At the r2SCAN+rVV10 level, Bi6GeTe10 (space group R-3m, #166) shows a highest phonon frequency of 152 cm-1 and a widest phonon gap of 0 cm-1.